- Mo3Te2Se4, two-dimensional crystal: WC conduction band minimum below the vacuum level 3.75 eV
- SrCuO2 (Cmcm): PBE+D3(BJ) V/N 14.6 Å^3/atom
- Li4NaF5 (I4/mmm), Zn substituting for Li (site 1 of 2), 1 in 20: DFT-r2SCAN energy of substitution 5.29 eV
- CrNaSe2 (R-3m, no. 166), (11-20) face, film 5.7 angstroms in thickness: DFT (LDA) electron work function 4.18 eV